DFT results

Q: What does r2SCANh give for Ra2TiPoO6 in I4mm, tetragonal?
A: The calculated lowest direct bandgap is 3.78 eV, the density is 8.60 g/cm3 and the formation energy ΔEcp relative to the most competing phases is -1 meV atom⁻¹.

Q: What does r²SCAN give for InGaTe2 in C2/m?
A: The ΔHf is -0.44 eV/atom.